Calculated properties

According to PBE, AsCdLiO₄ (I4̄) (at the lattice parameters of LiMnAsO₄) has an average nearest-neighbor distance of 1.819 angstrom and an average distance from the Cd site to its 4 nearest neighbors of 2.202 angstrom.
According to LDA, Cd₂PbS₄Sn (Cmmm) has an average volume per atom of 21.6 A^3/atom.
According to PBE, Al₂CoCu (P4/mmm) (2.5 GPa) has a volumetric change of -1.699 %.
According to MACE-MPA-0 (machine-learned potential), omeiite (As₂Os) (under biaxial strain of +0.5% in the (010) plane) has an energy difference ΔE with respect to the unstrained lattice of 1.030 meV/atom and an avg. in-plane stress (+ = tension) of 1.905 GPa.
According to HSE06, a nanosheet of ordered SnS₀.₅Se₀.₅ has a calculated bandgap energy of 1.36 eV.
According to PET-OMat-S (machine-learned potential), Hf₂N₅Nb₂Zr (R3m) has an average volume per atom of 11.5 A^3/atom.
According to PBEsol, O₆Pb₂SnTi (P4mm) has an effective mass of electrons of 0.48 mₑ.
At the PBE+D3(BJ) level, SnTe₄Ti (P2/m) shows a formation enthalpy of -0.37 eV per atom.
At the r2SCAN level, CaCo₂O₄ (Cmcm) shows a formation enthalpy of -1.82 eV per atom.
At the LDA level, ordered WS₀.₇₅Se₁.₂₅ (P3m1) (P3m1 ordering, 25% unlike pairs) (remark: doubtful: it includes the strain energy of another functional's geometry) shows an energy per atom referenced to the P3m1-ordered phase with 30% unlike pairs of 3.339 meV/atom.
At the PBE+D3 level, Cs₂AgSbI₆ (cesium silver antimony iodide) (P4/mmm) shows a formation enthalpy of -1.20 eV per atom.
According to SevenNet-0 (machine-learned potential), HfZrNi6B (P4mm) has a formation enthalpy of -0.49 eV per atom.